Task: estimate the HSE06 hybrid DFT result for C_Si + F near the 4H-SiC/SiO2 interface (polar faces) (4H-SiC(0001) Si-face/SiO2, interface no. 1, 5.8 Å on the semiconductor side) (remark: one site in one model).
Answer: net spin magnetic moment in charge state +3 0.00 Bohr magnetons

Task: estimate the HSE06 hybrid DFT result for an adatom of Ca on free-standing monolayer 2H-WS2 (remark: such sites, shapes and spins missed their lab check).
Answer: net magnetic moment from spin at q = +2 0.0 Bohr magnetons, shortest Ca–S bond length, charge state +2 2.69 angstrom, h_Ca above the outer atomic plane (q = +2) 1.93 angstrom, Bader charge of the Ca atom in charge state +2 1.62 e, net magnetic moment from spin at q = +1 1 Bohr magnetons and shortest Ca–S bond length, charge state +1 2.82 angstrom